Simulation summary

Q: What does optB88-vdW give for PtTeSeS₃ in P-1 (remark: doubtful: it includes the strain energy of another functional's geometry)?
A: The mixing enthalpy with respect to C2/m PtTeSe₄ and C2/m PtTeS₄ is -0.505 meV atom⁻¹.